Simulation summary

rhombohedral Si2CGe (No. 160), point defect V(Ge)^{×} (site 2 of 2), relative to the pure elements, supercell of 32 atoms | LDA (remark: doubtful: it includes the strain energy of another functional's geometry) | formation energy -0.31 eV